First-principles data

HSE06 gives AsSe (space group Fm-3m) a calculated band gap E$_{g}$ of 0.00 eV. Experiment gives AsSe (amorphous) an optical gap of 2.0 eV (approximate).
r²SCAN gives Ti6In2O (space group P-3m1) a calculated band gap E$_{g}$ of 0.00 eV.
HSE06 predicts that a (001) slab of MoPtTi$_{3}$ (space group Cmcm) (8.8 Å thick film) has a calculated band gap E$_{g}$ of 0.00 eV.
r²SCAN predicts that perovskite caesium calcium hydride has a calculated band gap E$_{g}$ of 3.63 eV.
HSE06 predicts that Cr$_{2}$Ga$_{2}$SSe$_{5}$ (space group Cm) has a calculated band gap E$_{g}$ of 1.20 eV.
SG4 gives a (101) slab of Al$_{4}$Mo$_{2}$Sc (space group I4/mmm) (12.3 Å thick film) a calculated band gap E$_{g}$ of 0.00 eV.
HSE06 predicts that Ba2Y2Ge2O (space group I4/mmm) has a calculated band gap E$_{g}$ of 0.00 eV.
HSE06 gives a (11$\bar{2}$0) slab of Ag$_{2}$Au$_{3}$In (space group P$\bar{6}$m2) (5.9 Å thick film) a calculated band gap E$_{g}$ of 0.00 eV.
HISS predicts that Ba$_{3}$Mg$_{2}$Sr$_{3}$ (space group Immm) has a calculated band gap E$_{g}$ of 0.00 eV.
HSE06 predicts that a (11$\bar{2}$0) slab of AlIn$_{4}$N$_{3}$P$_{2}$ (space group R3m) (5.5 Å thick film) has a calculated band gap E$_{g}$ of 1.21 eV.
HSE06 gives N$_{2}$OTi$_{2}$ (space group Cmc2$_{1}$) a calculated band gap E$_{g}$ of 3.27 eV.
HSE06 gives a (110)-oriented film of AlNZr$_{3}$ (about 10 Å thick, with zinc in place of the outermost aluminum) a calculated band gap E$_{g}$ of 0.00 eV.